Computed values

TaS2 (tantalum(IV) sulfide), two-dimensional (2D) nanosheet, two layers, turned 180°, S over S | PBE+D3(BJ) | E_vac − EF 5.92 eV
hexagonal MoVS4 (P-6m2, no. 187) | rev-vdW-DF2 | atomic volume 17.4 Å3/atom
WSTe, two-dimensional (2D) nanosheet, two layers, turned 180°, S over a hollow | r2SCAN+D3(BJ) | binding energy per unit area between the two layers 0.412 J/m^2
Fe2MnNiB4 (Pm), 1 + 1 superlattice | optB88-vdW | net spin moment 0.40 Bohr magnetons per atom
trigonal LuYO3 (P3m1, no. 156) | DFT-PBE | ΔEf -3.58 eV/atom
Ga3AsSb2 (P3m1) | DFT-PBE | ΔEf -0.20 eV/atom
rock-salt magnesium selenide (Fm-3m, no. 225) | DFT-PBEsol | ΔEf -1.32 eV/atom [measured: formation enthalpy = -272 kJ/mol (NaCl type (B1), 298 K)]
orthorhombic ordered PdSi0.5Ge0.5 (Pmc21, no. 26), 1 + 1 superlattice | PET-OMAD-S (machine-learned potential) | atomic volume 15.2 Å3/atom
Al3Au (I4/mmm) | DFT-PBEsol | atomic volume 16.3 Å3/atom
tetragonal Ti2TaNbRu4 (P4/mmm, no. 123) | MACE-MPA-0 (machine-learned potential) | atomic volume 15.2 Å3/atom
SnS2 (tin(IV) sulfide), two-dimensional (2D) nanosheet, two layers, turned 180°, S over S | HSEsol | EA 5.16 eV
HfS2 (hafnium disulphide), two-dimensional (2D) nanosheet, two layers, parallel, S over Hf | PBE+D3(BJ) | ionization energy 6.31 eV
monoclinic YGaSc4N6 (P2/m, no. 10), 1 + 1 superlattice | DFT-PBE | ρ 4.944 g cm⁻³ | average nearest-neighbor distance ⟨dNN⟩ 2.239 Å | length of lattice vector a 5.578 Å | b 3.215 Å | lattice constant c 7.915 Å | ∠(a, c) of the conventional cell 91.09 degrees
CsRbO2 (Pmmm), 2 + 2 superlattice | DFT-PBEsol | electron effective mass 0.61 m₀
orthorhombic In3Ga3P2As2Sb2 (Pmm2, no. 25), 1 + 1 superlattice | DFT-r2SCAN | mean bond length at the Ga site for 4-fold coordination 2.523 Å
ordered InSe0.5S0.5, two-dimensional (2D) nanosheet, two layers, turned 180°, Se over a hollow | DFT-HSE06 (remark: doubtful) | ionization energy 6.45 eV